Calculations on YHfN2 in R-3m with PET-OMat-S (machine-learned potential) yield a lowest optical phonon at the zone centre (negative if imaginary) of 131.9 cm⁻¹.

Calculations on CaBeF₄ (calcium fluoroberyllate) in I4₁/a with PBEsol (remark: doubtful) yield a hole mass (harmonic mean over directions) of 5.786 m_e.

With HSE06, we obtain for Cu₂CdSiTeS₃ in Cm a mean distance from S to its 4 nearest neighbours of 2.360 Å and a mean distance from Te to its 4 nearest neighbours of 2.609 Å.

With PBEsol, we obtain for CdHg₂Zn₂Se₅ in I4̄m2 a lowest optical phonon at the zone centre (negative if imaginary) of 22.31 cm⁻¹, a mean lattice thermal conductivity at 300 K of 1.558 W/(m K), a lattice thermal conductivity across the c axis at 300 K of 1.820 W/(m K) and a mean lattice thermal conductivity at 300 K with a single isotope of each element of 1.575 W/(m K).